First-principles data

We ran PBEsol on HSE06 geometries on the N(O)–N(O) pair in InGaZnO4 (IGZO) (P2/m) (Ga and Zn ordered in rows, charge +1, spin 1/2, on the O site with 2 Ga and 2 Zn at a mean 1.99 Å and the O site with 2 Ga and 2 Zn at a mean 1.99 Å, about C2h symmetry) and found that its total spin population on the Ga atoms is 0.01 electrons, its total spin population on the In atoms is 0.00 electrons, its total spin population on the N atoms is 0.76 electrons, its total spin population on the O atoms is 0.11 electrons and its total spin population on the Zn atoms is 0.12 electrons.
We ran HSE06 on the Mg(Ga)–In(Ga) pair in wurtzite gallium nitride (P63mc) (defect charge 0, electron spin 1/2, point symmetry ~C1) (remark: may not be the lowest state of this charge; the cell is far too small for this state; sensitive to the k-mesh) and found that its total spin population on the Ga atoms is -0.08 electrons, its total spin population on the In atoms is 0.00 electrons, its total spin population on the Mg atoms is 0.00 electrons and its total spin population on the N atoms is 1.08 electrons.
When the v(Ga)–Te(P) pair in 3C-gallium phosphide (spin-3/2 defect with charge +1 in a roughly C_3v configuration) is calculated with HSE06 (remark: the ground state is unsure), the total spin population on the Ga atoms is 0.25 electrons, the total spin population on the P atoms is 2.59 electrons and the total spin population on the Te atoms is 0.15 electrons.
When the Na(i)–Ga(Si) pair in alpha-quartz silica (P3221) (defect charge +1, electron spin 1/2, point symmetry ~C1) is calculated with HSE06 (remark: HSE06, which gave the structure, may spread the hole too far), the total spin population on the Ga atoms is -0.01 electrons, the total spin population on the Na atoms is 0.00 electrons, the total spin population on the O atoms is 1.02 electrons and the total spin population on the Si atoms is -0.01 electrons.
We ran r2SCAN on HSE06 geometries on the N(O)–Ga(In) pair in cubic indium oxide (q = 0, S = 1/2, 6-fold coordinated In site with a mean O–In distance of 2.19 Å, approximate C1 symmetry) and found that its total spin population on the Ga atoms is -0.01 electrons, its total spin population on the In atoms is 0.00 electrons, its total spin population on the N atoms is 0.82 electrons and its total spin population on the O atoms is 0.19 electrons.
We ran DD-PBE0 on HSE06 geometries on the v(Ga)–S(O) pair in monoclinic gallium oxide (charge state 0, S = 1/2, at the Ga site coordinated by 4 O (mean bond length 1.84 Å) and the O site coordinated by 3 Ga (mean bond length 1.87 Å), approximately C1 symmetry) (remark: a lower, rearranged state exists) and found that its total spin population on the Ga atoms is 0.03 electrons, its total spin population on the O atoms is 0.41 electrons and its total spin population on the S atoms is 0.56 electrons.
We ran HSE06 on the Ga(Si)–Ga(Si) pair in zinc-blende Si0.5Ge0.5 (F-43m) (atomically ordered alloy, nearly C_2v-symmetric defect with q = -1 and S = 1/2) (remark: the cell is far too small for this state) and found that its total spin population on the Ga atoms is 0.11 electrons, its total spin population on the Ge atoms is 0.56 electrons and its total spin population on the Si atoms is 0.34 electrons.
We ran r2SCAN on HSE06 geometries on the Ga(Mg)–Ga(Mg) pair in B1 magnesium oxide (q = -1, S = 1/2, ~C_2h) (remark: this charge is never the stable one) and found that its total spin population on the Ga atoms is 0.52 electrons, its total spin population on the Mg atoms is 0.03 electrons and its total spin population on the O atoms is 0.46 electrons.